DFT results

crystal	symmetry	theory	computed band gap [eV]
W3RuS4	P-1	r²SCAN	0.00